Within r2SCAN meta-GGA, the (11-20) surface of Ta3MoGa2C2 (space group P3m1) (6.2 Å film) is found to have a WF of 3.84 eV.
Within DFT (PBEsol), a slab cut parallel to the (100) plane of Sr2RhCuO6 (about 10 Å thick) is found to have a magnetic moment of 0.19 μ_B/atom.
Within r2SCAN meta-GGA, a neutral Ta-on-Nb antisite in TaNbO5 (space group P2/m) (28-atom cell, from the pure elements) is found to have an E_form of -0.76 eV.
Hf2SiGeO8 (space group No. 119) was studied in HSE06 hybrid DFT, where its C44 equals 105.2 GPa, its Voigt-Reuss-Hill Poisson ratio ν_VRH equals 0.301, its longitudinal wave velocity of the polycrystalline aggregate equals 7.162 km s⁻¹, its transverse sound velocity vt of the polycrystalline aggregate equals 3.818 km s⁻¹ and its Debye temperature ΘD from the average sound velocity equals 569.9 K.